Calculated properties

[LDA] monoclinic In₂Ga₄N₄SbAs in C2, #5 (remark: doubtful: it includes the strain energy of another functional's geometry): mixing energy relative to InGa₂N₂As and InGa₂N₂Sb in the Imm2 structure = 41.61 meV per atom